Computed values

Q: What does r2SCAN give for LaCu4 in I-4m2?
A: The absorption of a small sphere in water (400 to 700 nm) is 21 μm²/μm³ and the absorption of a small sphere in water (700 to 1350 nm) is 4.3 μm²/μm³.